transition-state theory on rev-vdW-DF2//r2SCAN+rVV10 (no better than guessing on published processes) run on pair of bare Ru(0001) and, as its reference, amorphous Ta2O5 with 4.7 OH/nm², initial uptake of bis(ethylcyclopentadienyl)ruthenium after the inhibitor trimethoxy(propyl)silane (100 Pa; a layer with a one-molecule gap in each cell wherever it stays), precursor at 10 Pa (remark: this method missed its lab check on sticking probabilities; first steps on ideal surfaces, not a film's selectivity; one patch of a glass that a learned potential made; the slab has a lower form; this approach missed its lab check on selectivity; uptake on Ta2O5 is rough) finished: log10 of the uptake selectivity for Ru(0001) over Ta2O5 (ratio of rates) at 250 °C = 15.8